Formula  Symmetry  System  Method  Remark  Result  expt.
Mn3Ge  P42/n  -  DFT (r2SCAN)  -  theoretical density 6.63 g/cc; formation energy with respect to competing phases 34 meV/atom; cohesive energy 3.51 eV per atom; D(EF) 0.58 per eV per atom  -
AuCuPd₅RuSc₇Lu  P4/nmm  H interstitial (Hᵢ)  DFT (r2SCAN)  -  binding energy of a single interstitial H atom 1.11 eV; volume occupied by a single inserted H atom 0.2 Å³; change in total magnetic moment of the cell on adding one H atom 0.00 μ_B  -
Ni₇Eu₃B₂  R-3m  -  DFT (r2SCAN)  -  bulk elastic modulus 114 GPa  -
BiLaO₃  P4/nmm  -  r2SCAN+U  -  magnetic moment 0.00 Bohr magnetons per atom  -
In₂₃BeAg₇CaAs₁₆Se₁₆  P1  -  HSEsol  -  theoretical density 5.63 g/cc; formation energy with respect to competing phases 35 meV/atom  -
Pt₄Ni₂₈Ge₃₀BAs  P1  -  DFT (r2SCAN)  -  theoretical density 8.95 g/cc; formation energy with respect to competing phases 27 meV/atom; cohesive energy 4.62 eV per atom; D(EF) 0.30 per eV per atom  -
Be₂GeSiN₄  Pc  (230)-oriented surface  DFT (r2SCAN)  may be polar  surface energy γ 2.43 J/m2  -
alpha-Sn  Fd-3m  -  r2SCAN+rVV10  -  bulk elastic modulus 45 GPa  bulk modulus 42.6 GPa (α (diamond cubic))